| compound | system | theory | remark | result |
|---|---|---|---|---|
| 5-layer stack of WSe2 in AbA CaC BcB AbA BaB stacking | bottom-up stacking notation, uppercase anions | optB86b-vdW | not checked against measurements | spacing between the facing atomic planes of layers 1 and 2 (from the bottom) 3.198 Å; spacing between the facing atomic planes of layers 2 and 3 (from the bottom) 3.197 Å; spacing between the facing atomic planes of layers 3 and 4 (from the bottom) 3.198 Å; spacing between the facing atomic planes of layers 4 and 5 (from the bottom) 3.188 Å |
| 5-layer stack of WS2 in AbA BcB CaC AbA CaC stacking | bottom-up stacking notation, uppercase anions | rev-vdW-DF2 | not checked against measurements | spacing between the facing atomic planes of layers 1 and 2 (from the bottom) 3.051 Å; spacing between the facing atomic planes of layers 2 and 3 (from the bottom) 3.050 Å; spacing between the facing atomic planes of layers 3 and 4 (from the bottom) 3.050 Å; spacing between the facing atomic planes of layers 4 and 5 (from the bottom) 3.051 Å |
| a 5-layer stack of BN in Ab Ba Ac Ca Ac stacking | sites lettered from the bottom, anions in capitals | r2SCAN+rVV10 | - | spacing between the facing atomic planes of layers 1 and 2 (from the bottom) 3.285 Å; spacing between the facing atomic planes of layers 2 and 3 (from the bottom) 3.262 Å; spacing between the facing atomic planes of layers 3 and 4 (from the bottom) 3.273 Å; spacing between the facing atomic planes of layers 4 and 5 (from the bottom) 3.285 Å |
| MoSe₂ multilayer (N = 4) with the atomic-plane sequence AbA CaC AbA BcB | bottom-up stacking notation, uppercase anions | LDA | not checked against measurements | spacing between the facing atomic planes of layers 1 and 2 (from the bottom) 3.042 Å; spacing between the facing atomic planes of layers 2 and 3 (from the bottom) 3.046 Å; spacing between the facing atomic planes of layers 3 and 4 (from the bottom) 3.040 Å |
| 5-layer stack of InSe in AbbA BccB AbbA BccB AbbA stacking | bottom-up stacking notation, uppercase anions | LDA | not checked against measurements | spacing between the facing atomic planes of layers 1 and 2 (from the bottom) 2.869 Å; spacing between the facing atomic planes of layers 2 and 3 (from the bottom) 2.872 Å; spacing between the facing atomic planes of layers 3 and 4 (from the bottom) 2.872 Å; spacing between the facing atomic planes of layers 4 and 5 (from the bottom) 2.869 Å |
| single-layer MoSe₂ encapsulated by one WSe₂ layer on each side in an AbA CaC AbA sequence | atomic planes listed from the bottom, A/B/C for anions, layers strained to share one in-plane unit cell | r2SCAN+rVV10 | not checked against measurements | spacing between the facing atomic planes of layers 1 and 2 (from the bottom) 3.271 Å; spacing between the facing atomic planes of layers 2 and 3 (from the bottom) 3.271 Å |
| 5-layer stack of MoS2 in AbA BcB CaC AcA BaB stacking | bottom-up stacking notation, uppercase anions | LDA | not checked against measurements | spacing between the facing atomic planes of layers 1 and 2 (from the bottom) 2.892 Å; spacing between the facing atomic planes of layers 2 and 3 (from the bottom) 2.896 Å; spacing between the facing atomic planes of layers 3 and 4 (from the bottom) 2.926 Å; spacing between the facing atomic planes of layers 4 and 5 (from the bottom) 2.892 Å |
| a stack of MoS2, WS2 and WS2 (bottom to top) in AbA BcB AbA stacking | sites lettered from the bottom, anions in capitals, strained to a common lattice | optB86b-vdW | not checked against measurements | spacing between the facing atomic planes of layers 1 and 2 (from the bottom) 3.056 Å; spacing between the facing atomic planes of layers 2 and 3 (from the bottom) 3.069 Å |
| a 7-layer stack of H-MoTe2 in AbA BcB CaC AbA BcB CaC AbA stacking | sites lettered from the bottom, anions in capitals | r2SCAN+rVV10 | - | spacing between the facing atomic planes of layers 1 and 2 (from the bottom) 3.570 Å; spacing between the facing atomic planes of layers 2 and 3 (from the bottom) 3.561 Å; spacing between the facing atomic planes of layers 3 and 4 (from the bottom) 3.558 Å; spacing between the facing atomic planes of layers 4 and 5 (from the bottom) 3.558 Å; spacing between the facing atomic planes of layers 5 and 6 (from the bottom) 3.560 Å; spacing between the facing atomic planes of layers 6 and 7 (from the bottom) 3.570 Å |
| a 3-layer stack of GaSe in AbbA BccB CbbC stacking | sites lettered from the bottom, anions in capitals | r2SCAN+rVV10 | - | spacing between the facing atomic planes of layers 1 and 2 (from the bottom) 3.296 Å; spacing between the facing atomic planes of layers 2 and 3 (from the bottom) 3.328 Å |